Calculated properties

aqueous [Rh(C3H4N2)(H2O)5]³⁺, octahedral, singlet, ligand bound by 1 ring N, protonated at ring N; ligand, in any protonation state: pyrazole by ωB97M-V/SMD//B3LYP-D4 with no outer waters -> Wiberg bond order from Rh to the ligand's ring N 0.51, lowest Wiberg bond order from Rh to water 0.29, highest Wiberg bond order from Rh to water 0.37